Simulation summary

Calculations on Si-H bond scission in Si(SiH₃)F₂-H by HF₂⁻ and NH₄⁺ in aqueous solution (model of silicon) (with 3 extra water molecules treated explicitly, 1 mol L⁻¹ preassembled etchant, via an associative pathway) with ωB97M-V/SMD//B3LYP-D4 (remark: this method missed its lab check; no saddle was found, so a constrained structure stands in for it) yield an electronic energy of TS1 (Si–F bond formation) relative to the isolated reactants of -17.5 kJ/mol.
With optB86b-vdW on r2SCAN geometries, we obtain for vacancy-assisted Ni migration in Mo₃Al [#223] (substituting for Mo, as a complex with a vacant Mo site) (remark: not checked against measurements) an impurity–vacancy binding energy (positive if attractive) of 0.53 eV.
Calculations on Al(CH₃)₂ClF* on Al/Ru-terminated RuAl(110) with rev-vdW-DF2 (remark: this method missed its lab check; an adsorbate has partly split) yield an E_form (ref. Al(s), CH₄(g), HCl(g), HF(g), H₂(g)) of -2.89 eV.
Calculations on an ordered monolayer of the aminosilane C14H16F17NSi (O-H* + R-SiMe2(NMe2) → O-SiMe2R* + HNMe2, R = 1H,1H,2H,2H-perfluorodecyl) on hydroxyl-terminated α-Al₂O₃(11̄02) (4.1 terminal + 4.1 bridging OH per nm²) (2.74 molecules/nm², 2 per cell) with rev-vdW-DF2 (remark: this kind of calculation missed its lab check; such tilts were far too large) yield an average inclination of the tails to the substrate normal of 40.5 deg.
Calculations on the aqueous cleavage of the Si-C bond of Si(OH)3-CH3 (a cluster model of a low-k organosilicate) by water (6 further explicit waters, in pure water, dissociative path) with r2SCAN-D4/SMD//B3LYP-D4 (remark: this method missed its lab check; no saddle was found, so a constrained structure stands in for it) yield a Gibbs free energy of TS2 (Si–O bond formation) relative to the separated reactants at 25 °C of 117.4 kJ/mol.
With r2SCAN-D4/SMD//B3LYP-D4, we obtain for Ge-N bond breaking by aqueous HCl etchant on surface-oxidized Ge nitride (surface cluster model GeF₃-NH₂) (with 3 extra water molecules treated explicitly, 1 mol L⁻¹ preassembled etchant, via an associative pathway) (remark: this method missed its lab check; the change with temperature is unreliable) a log₁₀(k_TST/s⁻¹) per bond (80 °C, [preassociated etchant] = 1 M) of 0.7.
With DFT-r2SCAN, we obtain for a Zn atom (bonded to 4 O; 3.60 Å from the defect) at an O vacancy with one H 2.4 Å away (charge -1; as H on metal; the missing O was bonded to 1 Ga and 3 Zn; the metals nearest to the vacant site are Zn at 1.6 Å, Ga at 1.8 Å, Zn at 2.0 Å, Zn at 2.5 Å and Zn at 3.5 Å) in a-GaZnO (Ga:Zn = 1:2) (remark: such values missed their lab check; a learned potential made the glass; metals trap two of the electrons, and in HSE06 such forms are almost never as stable as charge +1) a ⁶⁷Zn C_Q of 46.6 MHz and an EFG asymmetry parameter η of 0.24.
Calculations on gaseous W(O)Et4 (name: tetraethyloxotungsten) with ωB97X-D3(BJ) yield a Hirshfeld atomic charge of W of 0.66 e, a Hirshfeld atomic charge of O of -0.32 e, a least positive Hirshfeld charge on one ethyl ligand of -0.11 e and a most positive Hirshfeld charge on one ethyl ligand of -0.07 e.
With DFT-r2SCAN, we obtain for a N-on-B antisite in c-BN (charge +1, C3v symmetry, atom: the defect's N, with 3 N as neighbours) a highest single-atom vibrational wavenumber with all other atoms frozen of 838 cm-1, a ν̃_E (intermediate-stiffness axis, all other atoms fixed) of 825 cm-1 and an Einstein wavenumber along the softest principal axis (all other atoms fixed) of 743 cm-1.
With harmonic transition-state theory on rev-vdW-DF2, we obtain for the elementary step MoP(PF₃)* → MoP* + PF₃* on the Mo/N termination of β-Mo₂N(001) (remark: this method missed its lab check on barriers; an earlier saddle may be higher; further bonds break past the saddle) a log10(kf/s⁻¹) at 200 °C of 7.5, a log10(kf/s⁻¹) at 300 °C of 8.4, a log10(kf/s⁻¹) at 400 °C of 9.1 and a 300 °C reverse rate constant per site at unit coverages, log10(k/s⁻¹) of 11.1.
With TASK, we obtain for an O monovacancy close to the am-SiO₂/beta-Ga₂O₃(2̄01) heterointerface (d = 0.4 Å from interface 2 into a-SiO₂, first shell 2 Ga / 1 Si) (remark: one site in one model; the same calculation in HSE06 missed its lab check) an ε(+2/+1) − E_VBM(β-Ga₂O₃) of 2.50 eV and an ε(+1/0) − E_VBM(β-Ga₂O₃) of 3.09 eV.
Calculations on substitutional Ir on the Ga site in InGaZnO₄ [#10] (Ga and Zn ordered in rows, charge 0, spin 1, about Cs symmetry, nucleus: In with 6 O at 2.15 to 2.23 Å, 3.65 Å from the atom with the most spin, mean of 2 alike) with DFT-HSE06 (remark: the isotropic part lacks core polarization) yield an isotropic hyperfine coupling constant a_iso for ¹¹⁵In of 2.67 MHz and an axial component of the ¹¹⁵In hyperfine tensor, (A∥ − a_iso)/2 of 0.48 MHz.
Calculations on a H–W defect pair (Hᵢ–W_{Hf}) in HfZrO₄ [#7] (total magnetic moment 1 μB for q = +2 and 2 μB for q = +1, metastable configuration at q = +2) with DFT-r2SCAN (remark: the pair isn't bound at some charges; such values missed their lab check) yield a Franck–Condon shift dFC in charge state +2, from the geometry of charge state +1 of 0.82 eV, a S (q = +2, from the q = +1 geometry) of 13, a ħω_eff, charge state q = +2, along the +2/+1 configuration coordinate of 53 meV, a Franck–Condon shift dFC in charge state +1, from the geometry of charge state +2 of 0.80 eV, a S (q = +1, from the q = +2 geometry) of 14 and a ħω_eff, charge state q = +1, along the +2/+1 configuration coordinate of 51 meV.
With HSE06-D3(BJ)//r2SCAN+rVV10, we obtain for the reaction NH3 → NH2* + H* (dissociative adsorption) on bare GaN(10-10) (0.99 nm² cell) (remark: r2SCAN+rVV10 missed its lab check on barriers) an activation energy from the adsorbed state of 0.21 eV, a relative energy of the transition state (zero = separated reactants) of -1.41 eV and a ΔE‡_rev of 0.28 eV.
Calculations on the reaction N-H* + AlCl3 → N-AlCl2* + HCl (first ligand exchange) on 2×1-reconstructed silicon (100) surface with each dimer capped by one NH₂ and one H, every NH₂ at the same end along the row (computational cell spanning 1.18 nm^2) with rev-vdW-DF2//r2SCAN+rVV10 (remark: r2SCAN+rVV10 missed its lab check on barriers; the saddle may be that of another motion) yield an activation energy from the adsorbed state of 0.90 eV, a transition state energy ETS referenced to the non-interacting reactants of -1.10 eV, an Eb,rev from an intermediate state of 0.33 eV and an effective activation barrier E_eff (maximum height of any state above any preceding state, desorption included) of 1.25 eV.
Calculations on a Lu–In defect pair (Lu_{Hf}–In_{Hf}) in monoclinic HfO₂ (charge -1, spin 1/2, about C1 symmetry, nucleus: Hf with 7 O at 2.05 to 2.21 Å, 2.1 Å from the atom with the most spin) with DFT-HSE06 (remark: this charge is never the stable one; the isotropic part lacks core polarization) yield a ¹⁷⁷Hf isotropic hyperfine parameter a_iso of -21.7 MHz and a ¹⁷⁷Hf dipolar HFC A_dip (A∥ = A_iso + 2A_dip) of -0.82 MHz.